First-principles data

cubic AlCoMn$_2$ (F$\bar{4}$3m), point defect Ge$_{\mathrm{Mn}}$ (next to 4 Co and 4 Mn), 1 of 16 replaced by PBEsol (remark: doubtful) → calculated gap between the highest occupied and lowest unoccupied levels 0.000 eV
orthorhombic CdPbSe$_4$Sn$_2$ (Pmmm), point defect Cd$_{\mathrm{Sn}}$ (q = 0), 32-atom supercell by r²SCAN0 → calculated gap between the highest occupied and lowest unoccupied levels 0.000 eV
triclinic Li$_6$Nb$_2$O$_6$P (P1), two solute atoms far from each other by r2SCAN → calculated gap between the highest occupied and lowest unoccupied levels 0.474 eV
GaAlPSb (P3m1), neutral Al vacancy (next to 1 P and 3 Sb), 48-atom cell by HSE06 → calculated gap between the highest occupied and lowest unoccupied levels 0.000 eV
orthorhombic F$_7$FrTl$_2$ (Cmmm), point defect V$_{\mathrm{Tl}}$ (q = 0), 30-atom supercell by HLE16 → calculated gap between the highest occupied and lowest unoccupied levels 0.153 eV
BaGaAl (P4/nmm), neutral Ga-on-Al antisite, 24-atom cell by r2SCAN → calculated gap between the highest occupied and lowest unoccupied levels 0.000 eV
monoclinic beryllium diphosphide (C2/c), point defect Cl$_{\mathrm{P}}$ (site 1 of 5), 1 of 48 replaced by PBEsol (remark: doubtful: the moment doesn't fit the electron count, so bands are partly filled on this k-mesh) → calculated gap between the highest occupied and lowest unoccupied levels 0.000 eV
monoclinic GeSeSnTe (Pm), point defect V$_{\mathrm{Te}}$ (q = 0), 32-atom supercell by HSE06 → calculated gap between the highest occupied and lowest unoccupied levels 0.179 eV
rhombohedral AlCoPtTi (R3m), point defect Nb$_{\mathrm{Ti}}$, 1 of 8 replaced by PBEsol → calculated gap between the highest occupied and lowest unoccupied levels 0.000 eV
tetragonal As$_5$In$_7$Sb$_2$ (I$\bar{4}$m2), point defect As$_{\mathrm{Sb}}$ (q = 0), 28-atom supercell by r²SCAN+rVV10 → calculated gap between the highest occupied and lowest unoccupied levels 0.000 eV
InGa3PAs3 (R3m), Pb substituting for In, 1 in 4 by HSE06 → calculated gap between the highest occupied and lowest unoccupied levels 0.000 eV
tetragonal Al$_3$Ir (P4$_2$/mnm) by HSE06 → calculated gap between the highest occupied and lowest unoccupied levels 0.068 eV
Cd2Hg2STe3 (Pmm2), neutral H interstitial, 32-atom cell by r²SCAN+SOC → calculated gap between the highest occupied and lowest unoccupied levels 0.000 eV
monoclinic ordered AlP$_{0.8}$Sb$_{0.2}$ (Cm), point defect V$_{\mathrm{P}}$ (q = 0) (site 3 of 4), 30-atom supercell by r2SCAN → calculated gap between the highest occupied and lowest unoccupied levels 0.000 eV
rhombohedral AlC$_2$O$_6$Rb (R$\bar{3}$), point defect V$_{\mathrm{Al}}$ (q = 0), 40-atom supercell by r²SCAN0 → calculated gap between the highest occupied and lowest unoccupied levels 0.000 eV, net spin magnetization integrated over the cell 3 μ_B, max. atomic spin moment m$_s$ 0.345 μ_B
trigonal sodium hexafluoroiridate(IV) (P$\bar{3}$1m), point defect V$_{\mathrm{F}}$ (q = 0), 27-atom supercell by HSE06 → calculated gap between the highest occupied and lowest unoccupied levels 0.799 eV, net spin magnetization integrated over the cell 2 μ_B, max. atomic spin moment m$_s$ 0.636 μ_B
triclinic Mo$_4$S$_4$Se$_3$Te (P1), point defect P$_{\mathrm{S}}$ (site 1 of 4), 1 of 8 replaced by optPBE-vdW → calculated gap between the highest occupied and lowest unoccupied levels 0.000 eV
rhombohedral CdHgSTe (R3m), point defect As$_{\mathrm{S}}$, 1 of 7 replaced by HSE06 → calculated gap between the highest occupied and lowest unoccupied levels 0.000 eV
tetragonal As$_4$CdGeIn$_2$ (I$\bar{4}$2m), point defect Pb$_{\mathrm{Ge}}$, 1 of 4 replaced by r2SCAN → calculated gap between the highest occupied and lowest unoccupied levels 0.000 eV
SrAuP (P63/mmc), Pb substituting for Au, 1 in 8 by mBJ → calculated gap between the highest occupied and lowest unoccupied levels 0.000 eV
trigonal HfS$_2$Se$_2$Sn (P3m1), point defect Sb$_{\mathrm{Sn}}$ (next to 6 Se), 1 of 8 replaced by SOGGA11 (remark: doubtful: the moment doesn't fit the electron count, so bands are partly filled on this k-mesh) → calculated gap between the highest occupied and lowest unoccupied levels 0.000 eV
monoclinic Ge$_2$SSb$_4$Te$_7$ (Cm) by HSE06 → calculated gap between the highest occupied and lowest unoccupied levels 0.145 eV
tetragonal AsIn$_4$PSb$_2$ (P$\bar{4}$m2), point defect In$_{\mathrm{Sb}}$ (q = 0), 32-atom supercell by PBEsol+D3 → calculated gap between the highest occupied and lowest unoccupied levels 0.000 eV
AgSn2As3 (Cc) by r2SCAN → calculated gap between the highest occupied and lowest unoccupied levels 0.024 eV
Mo4SSeTe6 (P1), scandium substituting for molybdenum (site 2 of 4), substitution level 1/16 by BEEF-vdW (remark: doubtful: the moment doesn't fit the electron count, so bands are partly filled on this k-mesh) → calculated gap between the highest occupied and lowest unoccupied levels 0.000 eV
rhombohedral As$_3$GaIn$_3$Sb (R3m) by mBEEF → calculated gap between the highest occupied and lowest unoccupied levels 0.000 eV
rhombohedral As$_2$Ga$_7$P$_4$Sb (R3m), point defect Si$_{\mathrm{Ga}}$ (site 3 of 7), 1 of 21 replaced by SG4 → calculated gap between the highest occupied and lowest unoccupied levels 0.000 eV
trigonal Te (P3121), neutral Te interstitial, 27-atom cell by r2SCAN → calculated gap between the highest occupied and lowest unoccupied levels 0.000 eV
stannite Cu$_2$HgSe$_4$Sn (I$\bar{4}$2m), point defect Re$_{\mathrm{Cu}}$, 1 of 8 replaced by HSE06 → calculated gap between the highest occupied and lowest unoccupied levels 0.000 eV
monoclinic HfO$_4$V (P2/c), point defect v$_{\mathrm{O}}$ (q = 0) (4-fold site), 24-atom supercell by SCAN0 → calculated gap between the highest occupied and lowest unoccupied levels 1.833 eV, net spin magnetization integrated over the cell 4 μ_B, max. atomic spin moment m$_s$ 1.643 μ_B
orthorhombic CdMgO$_4$Zn$_2$ (Pmm2), point defect V$_{\mathrm{Mg}}$ (q = 0), 32-atom supercell by DD-r²SCANH → calculated gap between the highest occupied and lowest unoccupied levels 1.268 eV, net spin magnetization integrated over the cell 2 μ_B, max. atomic spin moment m$_s$ 0.747 μ_B
tetragonal potassium tetrafluorobromate(III) (I4/mcm), point defect O$_{\mathrm{F}}$, 1 of 16 replaced by GW (G0W0@r²SCAN) → calculated gap between the highest occupied and lowest unoccupied levels 4.806 eV